| formula | symmetry | case | method | remark | result |
|---|---|---|---|---|---|
| CaCdCu4O6 | Pmm2 | +1.5% biaxial strain in the (100) plane | r2SCAN | without LO-TO splitting | top optical phonon 603 cm⁻¹ |
| ordered Fr3SI0.5Br0.5 | P-6m2 | - | r2SCAN+D4 | doubtful: it includes the strain energy of another functional's geometry | energy of formation -1.40 eV per atom |
| RaBe2AsP | Cmcm | - | BEEF-vdW | - | mean electron mass 0.48 electron masses |
| CaMgO2 | Pmmn | - | HSE06 | - | computed band gap 5.90 eV |
| K2PBr5 | C2 | - | HSE06 | - | computed band gap 2.90 eV |
| Cd2MgS2Se | Imm2 | - | PET-OMAD-S (machine-learned potential) | - | mean lattice thermal conductivity at 300 K 6.768 W/(m K); mean lattice thermal conductivity at 300 K with a single isotope of each element 6.932 W/(m K) |
| Ca6SSe3Te2 | C2/m | - | PBEsol | - | transverse speed of sound in a polycrystal 2.826 km/s; elastic Debye temperature 311.7 K |
| BeHgMnSe3 | Imm2 | in the BeHgCdSe3 lattice | HSE06 | - | mean distance to the nearest neighbour 2.468 Å; mean distance from the Mn site to its 4 nearest neighbours 2.576 Å |
| MnNi2Zn4 | R-3m | - | r2SCAN+rVV10 | - | net moment 0.64 μB per atom |
| CaInO2I | C2/m | - | r2SCAN | - | energy of formation -2.17 eV per atom |
| LuNbSi | P4/nmm | - | HISS | - | density of states within about 0.2 eV of the Fermi level 0.808 states/eV per atom |
| PbLaO2F | P21/m | - | r2SCANh | - | computed smallest direct gap 3.837 eV |